Compound, Case, Method, Remark, Harm. freq. [cm-1], Harmonic wavenumber with deuterium substituted for hydrogen [cm-1]
α-cristobalite SiO2(101) with a single-silanol density of 4.9 nm⁻², "band of the antisymmetric Ru-C stretch of C bonded to O and Ru (one mode per cell) at the reacting site before the step O-Ru(C5H5)(CO)2* + H2O → O-Ru(OH)(CO)2* + CpH (earlier: RuCpEt(CO)2 binds at O-H and loses Et as C2H6), 1.6 nm² supercell", r²SCAN+rVV10, such values missed their lab check in r2SCAN+rVV10, 502, 498